{"compound": "Mo2Mn3Fe", "space_group": "R-3m", "method": "MS2", "DOS spin polarization near E_F [%]": -4.30, "maximum local spin moment [μB]": 2.169}
{"compound": "Ti4ZnN3", "space_group": "P63/mmc", "method": "HISS", "density of electronic states g(E) within roughly 0.4 eV on either side of the Fermi level [states/eV per atom]": 0.330}
{"compound": "tetragonal dimagnesium cobalt pentahydride", "method": "r2SCANh", "computed widest DOS gap near the Fermi level E_F [eV]": 1.040, "computed E_gap (HOMO-LUMO) [eV]": 1.040, "measured": "band gap = 2.0 eV (empty Mg p-states to valence band edge, X-ray absorption and emission)"}
{"compound": "Ni5Ga2Sb", "space_group": "I4/mmm", "system": "(100) surface plane, 5.6 Å film", "method": "DFT (PBEsol)", "WF [eV]": 4.69}
{"compound": "tetragonal YC2", "space_group": "I4/mmm", "system": "Ba substituting for Y, 1 in 8", "method": "r2SCAN+D3(BJ)", "energy of substitution [eV]": 2.36}
{"compound": "Cu6InSn", "space_group": "P-6m2", "system": "(11-20) surface, 5.4 Å film", "method": "HISS", "density of electronic states g(E) within roughly 0.2 eV on either side of the Fermi level [states/eV per atom]": 0.251}
{"compound": "Cu2ZnGeTe4", "space_group": "I-4", "system": "Ni substituting for Zn, 1 in 4", "method": "WC", "remark": "doubtful: the moment doesn't fit the electron count, so bands are partly filled on this k-mesh", "net spin magnetic moment per cell [μB]": 0.578, "maximum local spin moment [μB]": 0.207}
{"compound": "La2AgAs2O", "space_group": "C2/m", "method": "r2SCAN meta-GGA", "computed bandgap [eV]": 0.36}
{"compound": "CaPtP", "space_group": "Pmc21", "system": "neutral Vac_Pt (site 1 of 2), 24-atom cell, from the pure elements", "method": "DFT (PBEsol)", "formation enthalpy [eV]": 2.48}
{"compound": "CdZnTe2", "space_group": "P3m1", "method": "HSE06 hybrid DFT", "cell volume per atom [Å^3/atom]": 32.1}
{"compound": "KGeH3", "space_group": "P21/m", "system": "Sn substituting for Ge, 1 in 6", "method": "OFR2", "remark": "doubtful: it includes the strain energy of another functional's geometry", "energy of substitution [eV]": 0.32}
{"compound": "MgScPd4Ga2", "space_group": "R-3m", "system": "(10-10) surface plane, 3.8 Å film", "method": "r2SCAN meta-GGA", "WF [eV]": 3.71}
{"compound": "ZrRhCuSi2", "space_group": "I-4m2", "method": "HSEsol", "density of electronic states g(E) within roughly 0.4 eV on either side of the Fermi level [states/eV per atom]": 0.336}
{"compound": "CdHg4ZnS6", "space_group": "Cm", "system": "(010) surface plane, 12.2 Å film", "method": "DFT (PBEsol)", "CBM depth below vacuum [eV]": 4.96}
{"compound": "SnSiGe2", "space_group": "Cm", "system": "neutral Ge-on-Si antisite (site 2 of 4), 32-atom cell, from the pure elements", "method": "DFT (PBEsol)", "formation enthalpy [eV]": -0.05}
{"compound": "Rh2NiAl3", "space_group": "P4/mmm", "system": "(101) surface, 11.2 Å film", "method": "HSE06 hybrid DFT", "computed bandgap [eV]": 0.00}
{"compound": "cubic trivanadium silicide", "system": "Mo_Si, 1 in 8", "method": "rev-vdW-DF2", "density of electronic states g(E) within roughly 0.4 eV on either side of the Fermi level [states/eV per atom]": 1.139}
{"compound": "In8BiAs9", "space_group": "P1", "system": "close pair", "method": "r2SCAN meta-GGA", "computed E_gap (HOMO-LUMO) [eV]": 0.000}
{"compound": "Ca2Pd9Sb4", "space_group": "P-3m1", "system": "neutral Vac_Pd (next to 3 Ca, 5 Pd and 3 Sb), 45-atom cell", "method": "r2SCAN meta-GGA", "mean radial shift ⟨Δr⟩ of the defect's first neighbours (negative if inward) [angstrom]": -0.051, "maximum host-atom displacement [angstrom]": 0.861}
{"compound": "Na3LiO4", "space_group": "Cm", "method": "DFT (PBEsol)", "maximum zone-centre phonon frequency ω_max of the modelled cell [1/cm]": 880.0}
{"compound": "monoclinic ScOF", "space_group": "P21/c", "system": "(010) surface, 5.1 Å film", "method": "r2SCAN meta-GGA", "specific surface energy [J m-2]": 2.20}
{"compound": "Rb2PdSSe", "space_group": "Imm2", "system": "(100) surface plane, 5.6 Å film", "method": "mBEEF", "remark": "doubtful: it includes the strain energy of another functional's geometry", "specific surface energy [J m-2]": 0.67}
{"compound": "Ba2GeTe2F2", "space_group": "P-4m2", "system": "neutral Ba vacancy, 28-atom cell, from the pure elements", "method": "SevenNet-0 (machine-learned potential)", "formation enthalpy [eV]": 3.89}
{"compound": "LuB12", "space_group": "Fm-3m", "system": "(001) surface, 3.7 Å film", "method": "r2SCAN meta-GGA", "specific surface energy [J m-2]": 3.81}